Computed values

| crystal | symmetry | system | functional | remark | result |
|---|---|---|---|---|---|
| CsKSr2STe2 | Cm | - | PET-MAD-S 1.6 (machine-learned potential) | - | shear modulus (VRH average) 6.86 GPa; aggregate Young's modulus Y (VRH) 18.52 GPa; highest Gamma-point phonon wavenumber of the calculated cell 261.5 1/cm; Poisson's ratio (Voigt–Reuss–Hill average) 0.350; polycrystalline longitudinal sound velocity 2.809 km s⁻¹; polycrystalline shear wave velocity 1.350 km s⁻¹ |
| HfZr$_5$AlAs$_2$ | Amm2 | - | HISS | - | calculated band-gap energy 0.0 eV |
| (100) Au$_4$Cu$_4$In surface | I4/m | 12.1 Å thick layer | HISS | doubtful: it includes the strain energy of another functional's geometry | E$_{surf}$ 1.1 J m⁻² |
| AgVF6 | P42/mcm | neutral V-on-Ag antisite, 32-atom cell | DFT-r2SCAN | - | mean outward NN displacement Δr around the defect -0.486 Å; maximum host-atom displacement Δr$_{max}$ 0.486 Å |
| (0001) MoPt$_3$Pd$_3$ surface | P6$_3$/m | 9.0 Å thick layer | vdW-DF3-opt2 | - | work function φ 5.5 eV |
| (010) Gd$_2$B$_3$C$_2$ surface | Cmmm | 20.5 Å thick layer | DFT-PBEsol | - | E$_{surf}$ 3.4 J m⁻² |
| ScGaAl$_8$N$_{10}$ | C2/m | - | DFT-r2SCAN | - | mean atomic volume 9 Å³/atom |
| PdIn | C2/m | - | DFT-PBEsol | - | electronic DOS in a window of about ±0.4 eV centered on the Fermi energy 0.366 states/eV per atom |